Computed values

| Formula | Symmetry | Case | Method | Remark | Result |
|---|---|---|---|---|---|
| the reaction Rh(acac)(cod)* → Rh(CH3C(O)CHC(CH2)O)(cod)* + H* on Rh(111) precovered with 23.5 B per nm² | - | 1.57 nm² cell, acac: acetylacetonate, cod: 1,5-cyclooctadiene | optB88-vdW//rev-vdW-DF2 | the same calculation in rev-vdW-DF2 missed its lab check on clean surfaces' barriers; the layer has a lower arrangement that the search missed; the surface itself rearranges; the search may have missed a lower arrangement of the layer; it binds differently on the clean surface | energy of the transition state less that on the clean surface, both relative to the gas 0.78 eV |
| atomic O on the stepped Ir(211) surface | - | the most weakly bound atom of an adsorbed layer of 5.5 O atoms/nm² (4 per cell), with the others left on the surface, most stable site | rev-vdW-DF2 | - | largest displacement of a host atom (in the cell, from all its O atoms together) 0.16 Å; strain energy of the host lattice (in the cell, from all its O atoms together) 0.55 eV |
| bare Ru(0001) | - | band of the skeletal bend at C bonded to O and W (mixed with the skeletal bend at W bonded to five C and four Ru; the higher in wavenumber of 2 such; 5 modes per cell) at the reacting site before the step W(CO)5* → W(CO)4* + CO* (earlier: W(CO)6 dissociates at its bond to CO), 1.0 nm² cell | r2SCAN+rVV10 | not checked against measurements | infrared intensity (per cell, field normal to the surface) 26 km/mol |
| the reaction Al(iPr-amd)(CH3)* → Al(CH3)* + iPr-amd* on Al-terminated NiAl(100) | - | iPr-amd: N,N'-diisopropylacetamidinate | RPBE//rev-vdW-DF2 | DFT didn't follow the whole path | activation barrier from the adsorbed reactant 0.86 eV |
| adsorbate-free Pt (111) facet | - | C atom (bonded to O and 2 C) of intact adsorbed acetylacetone (enol), coverage = 0.94/nm2 | r2SCAN ΔSCF on r2SCAN+rVV10 geometries | not checked against measurements | core-level C 1s binding-energy shift (relative to C bonded to O and 2 C in gaseous Hacac, 1.31, 1.38 and 1.49 Å from its heavy neighbours, after adding the adsorbate-free surface's work function) -1.34 eV; initial-state part of the C 1s shift (relative to C bonded to O and 2 C in gaseous Hacac, 1.31, 1.38 and 1.49 Å from its heavy neighbours, after adding the adsorbate-free surface's work function) 2.13 eV; final-state (screening) part of the C 1s shift (relative to C bonded to O and 2 C in gaseous Hacac, 1.31, 1.38 and 1.49 Å from its heavy neighbours, after adding the adsorbate-free surface's work function) -3.47 eV |
| crystalline Si3Ge (P-4m2) with 2.5×10²⁰ cm⁻³ of Te impurities at 0.694% Si-site occupancy | - | ordered alloy, neutral dopants (periodic supercell), site neighbored by 2 Si and 2 Ge, pristine r2SCAN lattice, site symmetry mm2, spin-orbit coupling excluded | DFT (r2SCAN) | not checked against measurements | calculated band gap of the undoped host 0.553 eV |
| α-cristobalite SiO2 (101) with silanol number αOH = 4.9 nm⁻² (single silanols) | - | Zr atom (in C9H17N2O3Zr; bonded to 2 N and 3 C, and to O of the surface) of the adsorbed product of the step O-Zr(C5H5)(NMe2)2* + O3 → O-Zr(NMe2)2(C5H5O3)* (earlier: ZrCp(NMe2)3 binds at O-H and loses NMe2 as HNMe2), coverage = 0.61/nm2 | r2SCAN+rVV10 | the product may have lower forms | shortest bond length Zr-N 2.02 Å; longest bond length Zr-N 2.03 Å; shortest bond length Zr-C 2.43 Å; longest bond length Zr-C 2.61 Å; bond length Zr-O (to the surface) 2.02 Å; height above the adsorbate-free surface's top heavy atom 1.8 Å |
| outward transport of phosphorus atoms at the NbSi2 (10-12) facet terminated by silicon | - | 1.0 P nm⁻², initial state: lowest-energy site 2.15–4.3 Å deep, final state: lowest-energy site ≤ 2.15 Å deep | BEEF-vdW on rescaled rev-vdW-DF2 geometries | not checked against measurements; metastable, as a structure with a displaced host atom lies over 1 eV lower; the saddle leads to a state with a displaced host atom; not the effective barrier, as the route passes a lower minimum that would trap the atom | energy of the saddle point relative to the starting site (without zero-point energy) 0.04 eV |
| Al(C2H5)3 adsorbed on Al-terminated θ-CuAl2(001) precovered with 2.2 Me-amd per nm² | - | 1.83 nm² cell, Me-amd: N,N'-dimethylacetamidinate | rev-vdW-DF2 | the surface itself rearranges; the layer has a lower arrangement that the search missed | shortest bond from adsorbate Al to surface Al 2.83 Å; Al-C bond length within the adsorbate 2.01 Å; longest C-C bond length within the adsorbate 1.54 Å |
| divanadium nitride (V2N) | P-31m | Cd dissolved, Δμi ≤ 0 and vacancy E_f ≥ 0 as the only bounds on the rich limits, no limits from other compounds | RPBE on r2SCAN geometries | the same calculation in r2SCAN missed its lab check | equilibrium activation energy of diffusion by V vacancies, from its most stable site (V-rich) 4.67 eV; equilibrium activation energy of diffusion by V vacancies, from its most stable site (N-rich) 3.39 eV |
| elementary step HCl* → Cl* + H* on the (110) surface of RhAl terminated by both Al and Rh, pre-covered with 6.9 Cl per nm² | - | surface cell area 1.01 nm² | harmonic transition-state theory on r2SCAN+rVV10//rev-vdW-DF2 | the same calculation in rev-vdW-DF2 missed its lab check on clean surfaces' barriers | log10 of the backward rate constant in s⁻¹ (300 °C, per site at unit coverages) 3.6 |
| α-Al2O3 | R-3c | Pb on Al's site, charge +1 | r2SCAN + T-matrix | not checked against measurements; the defect's scattering is probably a little low; a charged defect's resonance can depend on the cell's size | lowest resonant phonon-scattering frequency (sharp or broad, from the scattering phase shifts) 3.2 THz |
| adsorbate-free Ni (111) facet | - | surface Ni atom (bonded to 9 Ni, and to Cl of the adsorbate; level with the adsorbate-free surface's top heavy atom; one of 7 alike) beside the adsorbed product of the step MoCl5 → MoCl4* + Cl*, coverage = 1.20/nm2 | RPBE ΔSCF on r2SCAN+rVV10 geometries | its lab check passed, but had no case like this; its calibration, in a metal, may not carry over; the product may have lower forms; about the mean of a spin-split line | core-level Ni 2p3/2 binding energy (from the Fermi level, calibrated to one measured line) 851.64 eV |
| first transition state in the aqueous oxidation of the Si-Ge bond of Si(OH)3-Ge(SiH3)3 (a cluster model of SiGe) by peracetic acid | - | 3 further explicit waters, etchant at 1 mol/L, multistep oxidation; at this point: Si-O forms and H transfer | ωB97M-V/SMD//B3LYP-D4 | - | Si-Ge Wiberg bond order (bond to the leaving group) 0.83; intrinsic atomic orbital charge on the central Si 1.58 e; intrinsic atomic orbital charge on the leaving Ge -0.38 e; Si-O Wiberg bond order (forming bond) 0.23 |
| Y-doped wurtzite Al0.67Sc0.33N with Y on 16.7% of cation sites | - | (0001) film, -2% biaxial strain, Al24Sc16Y8N48 SQS cell, homogeneous polarization switching via the h-BN-like structure | HSE06 on r2SCAN+rVV10 geometries | - | calculated band gap (at the transition state) 2.04 eV |
| rutile stannic oxide | - | Sn-site Hg, charge -1, spin 1/2, about C2h symmetry, nucleus: Sn with 6 O at 2.05 to 2.07 Å, 6.73 Å from the atom with the most spin, mean of 2 alike | PBEsol on HSE06 geometries | - | net spin on the atom (in its Voronoi cell) 0.002 electrons |